First-principles data

Si(CH3)(N(C(CH3)(NCH3))(CH3)) adsorbed on Ru(0001) / r2SCAN+rVV10//rev-vdW-DF2 (remark: the same calculation in rev-vdW-DF2 missed its lab check) / E_f (vs. CH₄(g), NH₃(g), SiH₄(g), H₂(g)) 1.43 eV
MoSi₂ (I4/mmm), neutral vacant Si site (Va_Si), chemical potentials bounded by the elemental phases or spontaneous vacancy formation, competing compounds not considered / DFT-r2SCAN (remark: not checked against measurements; may not be converged with the cell's size) / Mo-rich formation energy 1.71 eV / Si-rich formation energy 2.41 eV
BC adsorbed on the Al-terminated (110) surface of γ-TiAl / r2SCAN+rVV10//rev-vdW-DF2 (remark: the same calculation in rev-vdW-DF2 missed its lab check; the slab's lower magnetic state isn't used) / formation energy taking BH₃(g), CH₄(g) and H₂(g) as reference states 0.49 eV
O-site N in amorphous In-Ga mixed oxide ([In]:[Ga] = 1:1), O site originally coordinated by Ga (1.83 Å) and two In (2.09, 2.10 Å), EF at the CBM, referenced to ½N₂ and ½O₂ / HISS (remark: a learned potential made the glass; not checked against measurements, and a related check on crystals missed; a single hole may be bound too weakly; one site in one model) / formation energy of the defect in the 0 charge state 4.70 eV
Al(C₂H₅)Cl adsorbed on the (110) facet of Al₃Ti with Al as the terminating layer / rev-vdW-DF2 (remark: this method missed its lab check) / formation energy (reference phases: Al(s), CH₄(g), HCl(g), H₂(g)) -0.95 eV
O-vacancy defect near the interface between SiO₂ and Si(111), 2.5 Å into a-SiO₂ from interface 2, 2 Si neighbors (EF = E_VBM of Si, μ set by O₂ molecules) / DFT-HSE06 (remark: one site in one model; a lower state of another sort isn't counted; not checked against measurements) / formation energy, charge state +1 7.46 eV
WSi₂ (I4/mmm), neutral vacant Si site (Va_Si), chemical potentials bounded by the elemental phases or spontaneous vacancy formation, competing compounds not considered / PBEsol on r2SCAN geometries (remark: not checked against measurements; may not be converged with the cell's size) / W-rich formation energy 1.63 eV / Si-rich formation energy 2.30 eV
substitutional nitrogen impurity (N_O) in amorphous In-Ga-Zn-O of composition In:Ga:Zn = 1:4:1, O site, bond lengths before defect formation: 1.82 Å to Ga, 1.96 Å to Zn, 2.08 Å to In, εF at CBM, vs. ½N₂ and ½O₂ / DFT-HSE06 (remark: a learned potential made the glass; not checked against measurements, and a related check on crystals missed; one site in one model) / formation energy of the defect in the +1 charge state 6.01 eV / formation energy of the defect in the -1 charge state 4.01 eV
interstitial Cl in amorphous In-Ga-Zn oxide (In:Ga:Zn = 2:2:1), mean over sites, Fermi level at the conduction band minimum, against ½Cl2 / HSE06 (relaxed in HSE06) (remark: a learned potential made the glass; not checked against measurements) / formation energy of the defect in the -1 charge state -0.61 eV
V_O filled by one H in amorphous Ga-Zn-O, Ga:Zn = 1:5, averaged over 6 sites coordinated by 1 Ga and 3 Zn, EF at the CBM, referenced to ½O₂ and ½H₂ / DFT-HSE06 (remark: a learned potential made the glass; not checked against measurements; some of its traps are shallow in r2SCAN, and may ionise in a larger cell) / formation energy of the defect in the -1 charge state 4.32 eV
CH3N(C)CHCH(O)N(CH)CH3 adsorbed on Co(0001) / optB88-vdW//rev-vdW-DF2 (remark: the same calculation in rev-vdW-DF2 missed its lab check) / E_f (vs. CH₄(g), NH₃(g), H₂O(g), H₂(g)) 7.39 eV
CH₃C(O)O adsorbed on the Mo(110) surface / RPBE//rev-vdW-DF2 (remark: the same calculation in rev-vdW-DF2 missed its lab check) / formation energy taking CH₄(g), H₂O(g) and H₂(g) as reference states 1.58 eV